tetragonal MgTiCu$_{4}$In$_{2}$ (space group P4/mmm), neutral V$_{\mathrm{Cu}}$ defect, vs. pure elements, 32 atoms/cell
functional: PET-OMat-S (machine-learned potential)
formation energy: 0.32 eV

monoclinic Ca$_{2}$GaGeAs (space group P2$_{1}$/m), P$_{\mathrm{Ge}}$ defect, substitution level 1/6
functional: PBEsol
remark: doubtful: it relaxed to a cell whose proportions differ from the given one's by over 8%
substitution energy: -0.39 eV

cubic Sr$_{3}$AlO (space group Pm-3m), N$_{\mathrm{O}}$ defect, substitution level 1/8
functional: TASK
density of states within about 0.4 eV of the Fermi level: 0.651 states/eV per atom

K2Ti2O5 (space group C2/m), S substituting for O (next to 1 Ti), 1 in 20
functional: SevenNet-l3i5 (machine-learned potential)
substitution energy: 2.46 eV

Sc3ZrSn2N2 (space group P3m1), Ti substituting for Zr, 1 in 4
functional: r²SCAN
substitution energy: 0.37 eV

ZrSnSe4 (space group Cmc21)
functional: MS-PBEl
calculated smallest direct gap: 0.654 eV

Mg5Zn (space group R32)
functional: r²SCAN
density of states within about 0.2 eV of the Fermi level: 0.319 states/eV per atom

orthorhombic Cd$_{4}$SSe$_{3}$ (space group Amm2)
functional: r²SCAN
bulk modulus: 54 GPa

orthorhombic Ba$_{3}$Sr$_{2}$Pt (space group Immm), (100) slab, 8.8 Å thick layer
functional: PBEsol
density of states within about 0.2 eV of the Fermi level: 0.954 states/eV per atom

monoclinic Zn$_{3}$SSe$_{2}$ (space group Cc), (010) slab, 17.6 Å thick layer
functional: HISS
electron affinity: 3.45 eV

monoclinic SrAgZn$_{2}$In (space group C2), Au$_{\mathrm{Ag}}$ defect, substitution level 1/5
functional: vdW-DF3-opt2
substitution energy: -0.77 eV

Cd4SSeTe2 (space group Amm2)
functional: PBEsol
lattice constant a: 4.411 Å
lattice constant b: 8.824 Å
lattice constant c: 12.41 Å
density: 5.611 g/cm³
mean distance to the nearest neighbour: 2.639 Å
mean distance from Cd to its 4 nearest neighbours: 2.700 Å